Calculated properties

At the r2SCAN+rVV10 level, tetragonal Y₄RuCu₃ [P4/mmm, No. 123] shows a density of states N(E) averaged over approximately E_F ± 0.2 eV of 0.622 states/eV per atom. According to mBEEF, CuInAu2Sn2 [R3m] has a density of states N(E) averaged over approximately E_F ± 0.2 eV of 0.316 states/eV per atom. According to WC, orthorhombic HfYB₄ [Pmmm, No. 47] has a density of states N(E) averaged over approximately E_F ± 0.2 eV of 0.204 states/eV per atom. According to WC, cubic Sc₆Ga₂O [Fm3̄m, No. 225] has a density of states N(E) averaged over approximately E_F ± 0.2 eV of 1.019 states/eV per atom. At the r2SCAN-L level, TiIrRhIn [I-4m2] shows a density of states N(E) averaged over approximately E_F ± 0.2 eV of 0.314 states/eV per atom and an average electron speed at the Fermi level of 5.999 10⁵ m/s. According to HSE, trigonal CoCuSn₂ [P3̄m1, No. 164] has a density of states N(E) averaged over approximately E_F ± 0.2 eV of 0.433 states/eV per atom and an average electron speed at the Fermi level of 8.304 10⁵ m/s. According to rev-vdW-DF2, tetragonal La₂Rh₄NiPdB₂ [I4/mmm, No. 139] has a density of states N(E) averaged over approximately E_F ± 0.2 eV of 0.181 states/eV per atom. According to LAK, rhombohedral Zr₃BN [R32, No. 155] has a density of states N(E) averaged over approximately E_F ± 0.2 eV of 0.572 states/eV per atom. At the PBEsol+D3(BJ) level, triclinic CuIn [P1̄, No. 2] (lattice fixed to that of AuIn) shows a density of states N(E) averaged over approximately E_F ± 0.2 eV of 0.306 states/eV per atom and an average electron speed at the Fermi level of 9.866 10⁵ m/s. At the DFT-LDA level, rhombohedral NbMoCN [R3m, No. 160] (pressure: 2.5 GPa) shows a density of states N(E) averaged over approximately E_F ± 0.2 eV of 0.415 states/eV per atom and an average electron speed at the Fermi level of 5.101 10⁵ m/s. At the GGA-PBEsol level, cubic MgAgNiAl [F4̄3m, No. 216] shows a density of states N(E) averaged over approximately E_F ± 0.2 eV of 0.367 states/eV per atom, an average electron speed at the Fermi level of 8.749 10⁵ m/s, an arithmetic mean of the Voigt and Reuss shear moduli of 41.80 GPa, a VRH Young's modulus of 111.5 GPa, an elastic stiffness c11 of 140.6 GPa and an elastic stiffness c12 of 97.62 GPa. At the r²SCAN level, trigonal ordered TiS₀.₅Se₀.₅Te [P3m1, No. 156] shows a density of states N(E) averaged over approximately E_F ± 0.2 eV of 0.600 states/eV per atom. According to HSE, orthorhombic Sc₂Ru₂Al [Immm, No. 71] has a density of states N(E) averaged over approximately E_F ± 0.2 eV of 0.439 states/eV per atom, an arithmetic mean of the Voigt and Reuss shear moduli of 34.16 GPa, a VRH Young's modulus of 94.43 GPa, a Voigt-Reuss-Hill Poisson ratio ν_VRH of 0.382, a polycrystalline longitudinal sound velocity of 5.435 km/s and a S-wave velocity of the polycrystalline material of 2.374 km/s. At the WC level, hexagonal TaRhCo [P6₃/mmc, No. 194] shows a density of states N(E) averaged over approximately E_F ± 0.2 eV of 0.942 states/eV per atom. According to r²SCAN, trigonal ZrNbCSi [P3̄m1, No. 164] has a density of states N(E) averaged over approximately E_F ± 0.2 eV of 0.380 states/eV per atom. According to r2SCAN+SOC, cubic Ag₇Sn [Fm3̄m, No. 225] has a density of states N(E) averaged over approximately E_F ± 0.2 eV of 0.240 states/eV per atom. At the HISS level, hexagonal NiSn [P6₃/mmc, No. 194] (lattice fixed to that of PtSn) shows a density of states N(E) averaged over approximately E_F ± 0.2 eV of 0.401 states/eV per atom, a spin polarization near the Fermi level of -3.95 % and a maximum spin magnetic moment on a single atom of 0.174 μB. At the DFT-LDA level, cubic HfPdAgAl [F4̄3m, No. 216] shows a density of states N(E) averaged over approximately E_F ± 0.2 eV of 0.390 states/eV per atom, an average electron speed at the Fermi level of 5.275 10⁵ m/s, an arithmetic mean of the Voigt and Reuss shear moduli of 27.10 GPa, a VRH Young's modulus of 77.10 GPa, an elastic stiffness c11 of 177.4 GPa and an elastic stiffness c12 of 159.2 GPa. According to TM, cubic Hf₂PdAu [Fm3̄m, No. 225] has a density of states N(E) averaged over approximately E_F ± 0.2 eV of 1.015 states/eV per atom and an average electron speed at the Fermi level of 4.416 10⁵ m/s. According to GGA-PBEsol, monoclinic Cu₅Ge [C2/m, No. 12] has a density of states N(E) averaged over approximately E_F ± 0.2 eV of 0.308 states/eV per atom, an arithmetic mean of the Voigt and Reuss shear moduli of 47.44 GPa, a VRH Young's modulus of 129.2 GPa, a Voigt-Reuss-Hill Poisson ratio ν_VRH of 0.362, a polycrystalline longitudinal sound velocity of 4.910 km/s and a S-wave velocity of the polycrystalline material of 2.285 km/s. At the LAK level, tetragonal BaMgGa [P4/nmm, No. 129] shows a density of states N(E) averaged over approximately E_F ± 0.2 eV of 0.661 states/eV per atom. According to r²SCAN, orthorhombic Ga₃BNSb₃ [Amm2, No. 38] has a density of states N(E) averaged over approximately E_F ± 0.2 eV of 0.159 states/eV per atom, an arithmetic mean of the Voigt and Reuss shear moduli of 43.43 GPa, a VRH Young's modulus of 109.1 GPa, a Voigt-Reuss-Hill Poisson ratio ν_VRH of 0.256, a polycrystalline longitudinal sound velocity of 4.746 km/s and a S-wave velocity of the polycrystalline material of 2.719 km/s. At the optB88-vdW level, orthorhombic ordered Hf₀.₇₅Ti₀.₂₅Ir [Imm2, No. 44] (ε_biax = -0.5% in the (100) plane) shows a density of states N(E) averaged over approximately E_F ± 0.2 eV of 0.686 states/eV per atom. At the GGA-PBEsol level, tetragonal Au₂PSe₄ [I4̄2m, No. 121] (lattice fixed to that of Cu₂PSe₄) shows a density of states N(E) averaged over approximately E_F ± 0.2 eV of 0.566 states/eV per atom.